[AM05] BaSn2S3 (I4/mmm, no. 139): calculated smallest direct gap = 0.434 eV